ordered Ta<sub>0.5</sub>Nb<sub>0.5</sub>Co<sub>3</sub> (P-6m2) by DFT (LDA) => DOS near E<sub>F</sub> (about ±0.4 eV) 1.163 states/eV per atom
MoGeSi (I4mm), neutral C interstitial, 27-atom cell by DFT (PBEsol) => DOS near E<sub>F</sub> (about ±0.4 eV) 0.223 states/eV per atom